Calculated properties

crystal  space group  functional  remark  formation energy [eV/atom]
Sr2AgSn3  Cm  DFT (r2SCAN)  -  -0.5
Rh₄W  I4/mmm, #139  RPA@r²SCAN  -  -0.1
Ag2ZnGeTe4  I-42m  PBEsol+D3(BJ)  doubtful: it includes the strain energy of another functional's geometry  0.0
PbKSeI  R3m, #160  AM05  doubtful: it includes the strain energy of another functional's geometry  -1.0
ordered Zn₀.₈Hg₀.₂O  I4/m, #87  LAK  -  -1.3
Al₃CuRh₂  P4/mmm, #123  DFT (PBEsol)  -  -0.8
CuIr₂La₂  Immm, #71  SCAN  doubtful: it includes the strain energy of another functional's geometry  -0.7
ZnPd₅  Cmmm, #65  r²SCAN+rVV10  -  -0.2
MgRuGa  Pmmm  vdW-DF-C09  -  -0.2
Ta4CO3  Pm-3m  TPSS  doubtful: it includes the strain energy of another functional's geometry  -0.9
barium yttrium oxide (BaY₂O₄)  Fd-3m, #227  DFT (LDA)  doubtful: it includes the strain energy of another functional's geometry  -3.7
Mo₃V₂Zr  Cmmm, #65  PET-MAD-S 1.6 (machine-learned potential)  -  0.0
Cs₂SI₂Cl₂Br₂  Fmmm, #69  DFT (r2SCAN)  -  -1.1
NiSnF6  R-3  hybrid DFT (HSE06)  -  -2.6
ordered Sn₁.₅Ge₁.₅Pb  R3m, #160  DFT (PBEsol)  -  0.1
Mg₄PbSe₅  Imm2, #44  PET-OMat-S+D3(BJ) (machine-learned potential)  -  -1.0
BaZn₂GeGa  I4mm, #107  DFT (LDA)  -  -0.4
GaPV₂O₈  C2/m, #12  DFT (r2SCAN)  -  -2.1
RhIrV  P6₃/mmc, #194  DFT (r2SCAN)  -  -0.4
ZrCuIn  P63mc  hybrid DFT (HSE06)  -  -0.3
TiFe4Pd  F-43m  MACE-MPA-0 (machine-learned potential)  -  -0.2
SnPb₃Se₄  C2/m, #12  DFT (LDA)  -  -0.5
Ti5Rh  P4/mmm  BEEF-vdW  -  -0.3
AgMo₃  Pm-3n, #223  hybrid DFT (HSE06)  -  0.5
AlMoSi  P3₂12, #153  PET-OMat-S (machine-learned potential)  -  -0.4
ordered Mg₀.₂₅Zn₀.₇₅Se₀.₇₅Te₀.₂₅  P3m1, #156  DFT (LDA)  doubtful: it includes the strain energy of another functional's geometry  -0.7
NiSc₂Sb  Amm2, #38  r²SCAN+rVV10  -  -0.7
ZnCuZrSc  P4mm, #99  hybrid DFT (HSE06)  doubtful: it includes the strain energy of another functional's geometry  -0.3
SnSr₃Li₄SiN₆  Cm, #8  DFT (PBEsol)  -  -0.7
Ac₄SeS₃Cl₄  P-43m, #215  DFT (r2SCAN)  -  -2.7
ordered In₀.₅Al₀.₅P₀.₂₅Sb₀.₇₅  Pmm2, #25  hybrid DFT (HSE06)  doubtful: it includes the strain energy of another functional's geometry  -0.3
Sn₂NiOsNb₂  I-42d, #122  MS1  doubtful: it includes the strain energy of another functional's geometry  -0.3